First-principles data

| compound | theory | segregation energy relative to the bulk [eV] | ΦBn shift [eV] |
|---|---|---|---|
| substitutional P on Ge site 3 of plane 4, with 1 Ge and 3 Si nearest neighbors, in sample 6 of an amorphous Ti0.50(Si,Ge)0.50 contact to Si0.5Ge0.5 | HSE06 + spin-orbit coupling | -0.72 | -0.640 |